According to GGA-PBEsol, fluorite-type tin(IV) oxide has an enthalpy of formation of -1.5 eV per atom. Experimentally, SnO2 (tetragonal, P42/mnm) has a formation enthalpy of -580.7 kJ/mol (298 K).
At the PET-OMat-S (machine-learned potential) level, WNi4Al3 (space group I4/mmm) shows an enthalpy of formation of -0.4 eV per atom.